First-principles data

c-Si, complex of an O interstitial and a substitutional N atom, charge 0, spin 1/2, about C1 symmetry, nucleus: Si with 4 Si at 2.35 to 2.36 Å, 5.84 Å from the atom with the most spin | r²SCAN on HSE06 geometries (remark: the isotropic part lacks core polarization) | ²⁹Si Fermi contact term: -20.1 MHz | silicon-29 dipolar hyperfine coupling constant (A∥ − A_iso)/2: -2.12 MHz
beta-N4Si3, complex of an O interstitial and C at the N position, charge +2, spin 1/2, on the N site with 3 Si at a mean 1.73 Å, about C1 symmetry, nucleus: Si with 4 N at 1.70 to 1.92 Å, 2.75 Å from the atom with the most spin | HSE06 hybrid DFT (remark: the isotropic part lacks core polarization) | ²⁹Si Fermi contact term: -59.2 MHz | silicon-29 dipolar hyperfine coupling constant (A∥ − A_iso)/2: -3.54 MHz